Computed values

compound, system, method, remark, "change in work function on coating (the step in the vacuum level, with no band bending) [eV]"
"bare tetragonal SrTiO3(001), SrO-ended", "ordered monolayer of the amine C18H39N (R-NH2 → RNH2*, R = octadecyl), 3.3 molecules per nm², 1 per cell", optB88-vdW on rev-vdW-DF2 geometries, this kind of calculation missed its lab check; such changes were mostly too negative, 0.19